{"compound": "MnBAs2O8", "space_group": "C2, No. 5", "method": "hybrid DFT (HSE06)", "K_HSE06 [GPa]": 40, "elastic shear modulus [GPa]": 34.9, "E (HSE06) [GPa]": 81, "polycrystalline Poisson's ratio": 0.161}